Calculated properties

## Ba3CaTe2Se2 (Imm2)
HSE06 results
density ρ: 4.802 g/cm3
mean nearest-neighbour (NN) spacing: 3.255 angstrom
unit-cell parameter a: 9.459 angstrom
lattice parameter b: 13.37 angstrom
unit-cell edge length c: 9.463 angstrom

## Co$_{3}$Si (Pm-3m)
r2SCAN results
density ρ: 7.820 g/cm3
mean nearest-neighbour (NN) spacing: 2.487 angstrom
unit-cell parameter a: 3.517 angstrom
average distance from the Co site to its 12 nearest neighbors: 2.487 angstrom

## C$_{2}$H$_{6}$Zn (P2$_{1}$/c)
HSE06+D3 results
density ρ: 1.762 g/cm3
mean nearest-neighbour (NN) spacing: 1.187 angstrom
lattice parameter b: 7.167 angstrom
angle β between the conventional lattice vectors a and c: 121.1 degrees
average distance from the Zn site to its 2 nearest neighbors: 1.938 angstrom

## RuZn$_{7}$ (Fm-3m), uniaxial [001] strain of -2%
r2SCAN results
density ρ: 8.460 g/cm3
mean nearest-neighbour (NN) spacing: 2.674 angstrom
shortest center-to-vertex distance in the Ru coordination polyhedron: 2.674 angstrom
longest Ru bond length in the first coordination shell: 2.712 angstrom
mean lateral strain ε$_{lat}$: 0.834 %

## YSc4BN6 (P2/m)
r2SCAN results
density ρ: 4.418 g/cm3
mean nearest-neighbour (NN) spacing: 2.118 angstrom
unit-cell parameter a: 5.605 angstrom
lattice parameter b: 3.082 angstrom
unit-cell edge length c: 7.929 angstrom
angle β between the conventional lattice vectors a and c: 93.97 degrees

## MgZrIrCo (P4/nmm)
r2SCAN results
density ρ: 9.507 g/cm3
mean nearest-neighbour (NN) spacing: 2.725 angstrom

## Tl$_{2}$BaPb$_{2}$Te$_{4}$ (C2/m)
PBEsol results
density ρ: 7.604 g/cm3
mean nearest-neighbour (NN) spacing: 3.143 angstrom
unit-cell parameter a: 17.97 angstrom
lattice parameter b: 4.512 angstrom
unit-cell edge length c: 8.883 angstrom
angle β between the conventional lattice vectors a and c: 116.9 degrees

## Ti$_{4}$NiAu$_{3}$ (P4/mmm)
r2SCAN results
density ρ: 10.99 g/cm3
mean nearest-neighbour (NN) spacing: 2.760 angstrom
unit-cell parameter a: 2.892 angstrom
unit-cell edge length c: 15.19 angstrom
average distance from the Ni site to its 8 nearest neighbors: 2.597 angstrom

## Pd$_{4}$Si (P4/nmm)
PBEsol results
density ρ: 10.14 g/cm3
mean nearest-neighbour (NN) spacing: 2.475 angstrom
unit-cell parameter a: 3.929 angstrom
unit-cell edge length c: 9.628 angstrom
mean radius of the first coordination shell around the palladium site: 2.643 angstrom
experimental value: Pd4Si (triclinic, P-1): density = 10.67 g/cm³ (calculated from X-ray cell)

## BeZnSeTe (Ima2)
HSE06 results
density ρ: 5.135 g/cm3
mean nearest-neighbour (NN) spacing: 2.373 angstrom
unit-cell parameter a: 7.968 angstrom
lattice parameter b: 7.965 angstrom
unit-cell edge length c: 11.45 angstrom

## NiSn2 (Fmmm)
PBEsol results
density ρ: 8.874 g/cm3
mean nearest-neighbour (NN) spacing: 2.734 angstrom
unit-cell parameter a: 5.496 angstrom
lattice parameter b: 8.952 angstrom
unit-cell edge length c: 9.009 angstrom
average distance from the Ni site to its 10 nearest neighbors: 2.738 angstrom

## Sc$_{3}$Cu$_{2}$Hg (P4/mmm)
r2SCAN results
density ρ: 6.955 g/cm3
mean nearest-neighbour (NN) spacing: 2.847 angstrom
unit-cell parameter a: 3.284 angstrom
unit-cell edge length c: 10.24 angstrom
average distance from the Hg site to its 8 nearest neighbors: 3.028 angstrom